a-HfO2 surface covered with fluorine at 6.7 atoms/nm², reaction MoO2Cl2 → MoO2Cl* + Cl* (with one of the surface's O pulled off it and onto the Mo in the product's settled form), 1.19 nm² of surface per supercell / optB88-vdW//r2SCAN+rVV10 (remark: r2SCAN+rVV10 missed its lab check on barriers; includes a rearrangement of the surface; one patch of a glass that a learned potential made; the slab has a lower form) / Ea from the adsorbed state: 0.53 eV
pristine W(110), MoO2Br2 adsorbed on a full inhibitor layer of bis(dimethylamino)dimethylsilane (bound by SiMe2(NMe2)2 → SiC4H12N* + C2H6N*; 1.3 per nm²), less one molecule per cell,, 1.48 nm² of surface per supercell / r2SCAN+rVV10 / shortest distance from the molecule's O to the surface's W: 2.08 angstrom / shortest distance from the molecule's Mo to the surface's W: 2.54 angstrom / height of the precursor's Mo relative to the undisturbed layer's topmost non-H atom: -1.3 angstrom / Q_Bader(adsorbate): -1.73 e
amorphous SiO2 with 4.1 OH/nm², MoO2Cl2 adsorbed on a full inhibitor layer of phenol (bound by phenol + OH* → C6H5O* + H2O; 4.1 per nm²), less one molecule per cell,, 1.45 nm² of surface per supercell / transition-state theory on ωB97M-V//r2SCAN+rVV10 (remark: not checked against measurements; one patch of a glass that a learned potential made; the slab has a lower form; with estimated vibrations) / lg(k_des/s⁻¹), molecular desorption, T = 250 °C: 12.0 / lg(k_des/s⁻¹), molecular desorption, T = 400 °C: 13.0
clean TiN(100), tricarbonyl(trimethylenemethane)ruthenium adsorbed on a full inhibitor layer of methanesulfonic acid (bound by MeSO3H → CH3SO3* + ½ H2; 5.6 per nm²), 1.78 nm² slab cell, gas phase at 10 Pa / transition-state theory on r2SCAN+rVV10 (remark: not checked against measurements; its electronic state is in doubt; with estimated vibrations) / log10 of the equilibrium fractional coverage by the intact molecule at 250 °C, ignoring reactions: -10.6